Simulation summary

transition-state theory on HSE06-D3(BJ)//r²SCAN+rVV10 predicts that the reaction Si-H* + GaEt3 → Si-Et* + GaHEt2 (ligand's swap with surface hydrogen) on Si(100)-(2×1), with one H on each dimer atom (1.18 nm² cell) (remark: not checked against measurements) has a log10 of the rate constant of crossing the barrier in s⁻¹ (from the adsorbed state, 100 °C) of -4.1, a log10 of the rate constant of crossing the barrier in s⁻¹ (from the adsorbed state, 200 °C) of -0.8, a log10 of the rate constant of crossing the barrier in s⁻¹ (from the adsorbed state, 300 °C) of 1.4 and a log10 of the rate constant of crossing the barrier in s⁻¹ (from the adsorbed state, 400 °C) of 2.9.

transition-state theory on RPBE//r²SCAN+rVV10 predicts that the reaction O-H* + MnCp2 → O-Mn(C5H5)* + CpH (first ligand exchange) on SiO2(101) surface (α-cristobalite) bearing 4.9 OH/nm² as single silanols (1.63 nm² surface cell) (remark: r2SCAN+rVV10 missed its lab check on barriers; a spin crossing wasn't calculated) has a log10 of the rate constant of crossing the barrier in s⁻¹ (from the adsorbed state, 100 °C) of -0.8, a log10 of the rate constant of crossing the barrier in s⁻¹ (from the adsorbed state, 200 °C) of 2.3, a log10 of the rate constant of crossing the barrier in s⁻¹ (from the adsorbed state, 300 °C) of 4.3 and a log10 of the rate constant of crossing the barrier in s⁻¹ (from the adsorbed state, 400 °C) of 5.7.

transition-state theory on r²SCAN+rVV10 gives the reaction CH3* + H* → CH4(g) (recombinative desorption) at facing atoms of two dimer rows (Ge-CH3 and Ge-H) on otherwise clean Si(001)-2×1 (2.36 nm² cell) (remark: this method missed its lab check on barriers; a bare dimer is flat rather than buckled in some state; a state with two lone dangling bonds may have a lower, spin-polarized form) a log10 of the rate constant of crossing the barrier in s⁻¹ (400 °C) of -3.0, a log10 of the rate constant of crossing the barrier in s⁻¹ (600 °C) of 0.7, a log10 of the rate constant of crossing the barrier in s⁻¹ (800 °C) of 3.0 and a log10 of the rate constant of crossing the barrier in s⁻¹ (1000 °C) of 4.7.

transition-state theory on rev-vdW-DF2//r²SCAN+rVV10 gives the etch step (*N)2(*NH)Si(OCH3) + HCl(g) → (*N)2(*NH)SiCl + CH3OH(g) (HCl replacing OCH3) on β-Si3N4(0001) with NH2 and NH coverages of 6.0 and 6.0 nm⁻² (1.50 nm² surface cell) (remark: r2SCAN+rVV10 missed its lab check on barriers; a higher saddle may lie on the way; a proton is already shared or passed in the adsorbed state; the saddle may be that of another motion) a log10 of the rate constant of crossing the barrier in s⁻¹ (from the adsorbed state, 25 °C) of -22.6, a log10 of the rate constant of crossing the barrier in s⁻¹ (from the adsorbed state, 250 °C) of -7.0 and a log10 of the rate constant of crossing the barrier in s⁻¹ (from the adsorbed state, 600 °C) of 1.3.

transition-state theory on HSE06-D3(BJ)//r²SCAN+rVV10 predicts that the reaction GaCl3(g) → GaCl2* + Cl* (dissociative adsorption; GaCl2 goes to the Ge rest atom and Cl to the Ge adatom) at an adatom and the nearest rest atom (bare Ge and bare Ge) on clean Ge(111)-(2×2) with adatoms (1.66 nm² surface cell) (remark: r2SCAN+rVV10 missed its lab check on barriers) has a log10 of the rate constant of crossing the barrier in s⁻¹ (from the adsorbed state, 300 °C) of 9.5, a log10 of the rate constant of crossing the barrier in s⁻¹ (from the adsorbed state, 400 °C) of 9.9 and a log10 of the rate constant of crossing the barrier in s⁻¹ (from the adsorbed state, 500 °C) of 10.3.

transition-state theory on RPBE//r²SCAN+rVV10 predicts that the reaction O-H* + In(NMe2)3 → O-In(NMe2)2* + HNMe2 (first ligand exchange) on hydroxylated α-Al2O3(0001) surface with 15.3 nm⁻² of bridging OH (1.37 nm² supercell) (remark: r2SCAN+rVV10 missed its lab check on barriers; a barrierless path may exist) has a log10 of the rate constant of crossing the barrier in s⁻¹ (from the adsorbed state, 100 °C) of 3.8 and a log10 of the rate constant of crossing the barrier in s⁻¹ (from the adsorbed state, 200 °C) of 5.7.

transition-state theory on r²SCAN+rVV10 predicts that the reaction BH3(g) → BH2* + H* (dissociative adsorption; BH2 goes to the Ge atom and H to the Sn atom) at neighbouring atoms of two dimers in one row (bare Ge and bare Sn) on clean Ge(001)-(2×1) (2.56 nm² surface cell) (remark: this method missed its lab check on barriers) has a log10 of the rate constant of crossing the barrier in s⁻¹ (from the adsorbed state, 300 °C) of 5.4, a log10 of the rate constant of crossing the barrier in s⁻¹ (from the adsorbed state, 400 °C) of 6.6 and a log10 of the rate constant of crossing the barrier in s⁻¹ (from the adsorbed state, 500 °C) of 7.5.

transition-state theory on rev-vdW-DF2//r²SCAN+rVV10 predicts that the reaction Te(C2H5)2(g) → TeC2H5* + C2H5* (dissociative adsorption; TeC2H5 goes to the In atom and C2H5 to the P atom) at two bonded surface atoms (bare In and bare P) on pristine InP(110) (1.47 nm² supercell) (remark: r2SCAN+rVV10 missed its lab check on barriers) has a log10 of the rate constant of crossing the barrier in s⁻¹ (from the adsorbed state, 400 °C) of 0.8, a log10 of the rate constant of crossing the barrier in s⁻¹ (from the adsorbed state, 550 °C) of 3.3 and a log10 of the rate constant of crossing the barrier in s⁻¹ (from the adsorbed state, 700 °C) of 4.9.

transition-state theory on rev-vdW-DF2//r²SCAN+rVV10 gives the reaction O-H* + Mn(iPr-amd)2 → O-Mn(iPr-amd)* + HiPr-amd (first ligand exchange; iPr-amd = N,N'-diisopropylacetamidinato) on hydroxylated m-HfO2(-111) with 2.3 terminal and 2.3 bridging OH groups per nm² (1.31 nm² surface cell) (remark: r2SCAN+rVV10 missed its lab check on barriers; a barrierless path may exist; crowded by its periodic images; the products lie above the transition state) a log10 of the rate constant of crossing the barrier in s⁻¹ (from the adsorbed state, 100 °C) of 11.1, a log10 of the rate constant of crossing the barrier in s⁻¹ (from the adsorbed state, 200 °C) of 11.5, a log10 of the rate constant of crossing the barrier in s⁻¹ (from the adsorbed state, 300 °C) of 11.7 and a log10 of the rate constant of crossing the barrier in s⁻¹ (from the adsorbed state, 400 °C) of 11.9.

transition-state theory on HSE06-D3(BJ)//r²SCAN+rVV10 gives the reaction CH3(g) + H* → CH4(g) (abstraction by a radical) at a surface N adatom on H-covered InN(0001) surface with (2×2) periodicity and N adatoms (1.30 nm² surface cell) (remark: r2SCAN+rVV10 missed its lab check on barriers; a higher saddle may lie on the way; an electron probably moves on adsorption; the barrier may be largely the molecule's release from another site; the surface has already gained unpaired spins) a log10 of the rate constant of crossing the barrier in s⁻¹ (from the adsorbed state, 400 °C) of 4.5, a log10 of the rate constant of crossing the barrier in s⁻¹ (from the adsorbed state, 550 °C) of 6.2 and a log10 of the rate constant of crossing the barrier in s⁻¹ (from the adsorbed state, 700 °C) of 7.3.